{"formula": "h-BN", "sg": "P63/mmc", "case": "N on B's site next to a vacancy of B, at the measured lattice, charge 0, spin 1/2, about Cs symmetry, nucleus: B with 3 N at 1.39 to 1.49 Å, 1.39 Å from the atom with the most spin", "xc": "r²SCAN on HSE06 geometries", "C_Q(¹¹B) [MHz]": 3.41, "net spin within the atom's Voronoi cell [electrons]": 0.011}
{"formula": "second transition state in the aqueous cleavage of the Si-H bond of SiH-H on an edge of a ten-atom cage cut from silicon and capped with H, as on a (100) face (a cluster model of silicon) by water (helped by NH3)", "case": "3 further explicit waters, etchant at 1 mol/L, associative path; at this point: Si-H breaks and H transfer", "xc": "ωB97M-V/SMD//B3LYP-D4", "WBI of the Si–H bond to the leaving group": 0.27, "charge of the central Si in Knizia's intrinsic atomic orbital scheme [e]": 0.63, "IAO charge on the leaving H [e]": -0.28}
{"formula": "β-phase Si3N4 (10-10) surface with areal densities of 4.5 NH2/nm² and 4.5 NH/nm²", "case": "band of the antisymmetric deformation of CH3 bonded to N (12 modes per cell) at the reacting site after the step N-H* + Hf(NMe2)4 → N-Hf(NMe2)3* + HNMe2, cell area 1.3 nm²", "xc": "r²SCAN+rVV10", "remark": "not checked against measurements; the product may have lower forms", "integrated IR absorption intensity per cell, polarised along the surface normal [km/mol]": 15}
{"formula": "reaction Rh(CH2CHCHCH2)(Cp)* → Rh(CH2CHCHCH)(Cp)* + H* on Rh(111) precovered with 5.7 NH per nm²", "case": "surface cell area 1.57 nm²", "xc": "r²SCAN+rVV10//rev-vdW-DF2", "remark": "the same calculation in rev-vdW-DF2 missed its lab check on clean surfaces' barriers; an adsorbate's ring lies on the surface, and has nearly left its metal; an adsorbed state may be short-lived; the slab's lower magnetic state isn't used", "transition-state energy relative to the adsorbed reactant [eV]": 0.84}
{"formula": "AlSb:Mg (F-43m, N_Mg = 2.7×10²⁰ cm⁻³, 1.56% of Al sites)", "case": "periodic dopant array, charge state q = 0, cell fixed to the undoped r2SCAN+rVV10 lattice, no SOC", "xc": "DFT (r2SCAN)", "remark": "not checked against measurements", "conduction valley offset ΔE_L from the band edge (undoped host) [eV]": 0.229, "doping shift ΔE_L − ΔE_c of the CB valley at L relative to the band edge [eV]": -0.001, "energy separation of the Γ valley from the lowest conduction band minimum in the undoped crystal [eV]": 0.626, "change with doping in the energy of the zone-centre valley relative to the conduction band edge [eV]": -0.012}
{"formula": "clean m-ZrO2(-111)", "case": "Si atom (bonded to 3 Cl and Si) of intact adsorbed Si2Cl6, θ = 0.75 nm⁻²", "xc": "HSE06 ΔSCF on r²SCAN+rVV10 geometries", "remark": "not checked against measurements; at best metastable, as a reacted form is lower", "Si 2p3/2 BE shift (reference: Si attached to Si and 3 Cl in Si2Cl6 vapor) [eV]": -1.64}
{"formula": "surface decomposition Al(CH3)* → Al* + CH3* on NiAl(100) terminated by aluminum", "xc": "harmonic transition-state theory on rev-vdW-DF2", "remark": "this method missed its lab check on barriers; only an estimate, as no saddle converged", "log10 k_fwd (s⁻¹) at 200 °C": 3.4, "log10 k_fwd (s⁻¹) at 300 °C": 4.8, "log10 k_fwd (s⁻¹) at 400 °C": 5.8, "log10 of the reverse reaction rate per site in s⁻¹ at unit coverages and 300 °C": 3.3}
{"formula": "ZB InP", "case": "C_In, charge state -1, off-center C, free-carrier scattering neglected, defect concentration 1×10²⁰ cm⁻³", "xc": "r²SCAN + T-matrix and Boltzmann transport", "remark": "this method missed its lab check on dopants that give free carriers; the defect's scattering is probably a little low; rough, as its electronic state depends on the k-points", "phonon thermal conductivity k_ph at 300 K for a Casimir length of 20 nm [W/(m·K)]": 3.13, "phonon thermal conductivity k_ph at 300 K for a Casimir length of 100 nm [W/(m·K)]": 5.89, "phonon thermal conductivity k_ph at 300 K for a Casimir length of 1000 nm [W/(m·K)]": 10.8}